Calculated properties

- YAg$_3$Te$_3$ in No. 148: HSE06+SOC intrinsic carrier conc. (T = 900 K) 6.9e+15 per cm³
- Sr$_7$CaPd$_2$O$_{12}$ in No. 155: r²SCAN u$_{rms}$ of Sr along c at 298 K 0.076 Å, Sr RMS displacement ⊥ c at 298 K 0.078 Å, u$_{rms}$ of Ca along c at 298 K 0.065 Å, Ca RMS displacement ⊥ c at 298 K 0.079 Å, u$_{rms}$ of Pd along c at 298 K 0.055 Å, Pd RMS displacement ⊥ c at 298 K 0.057 Å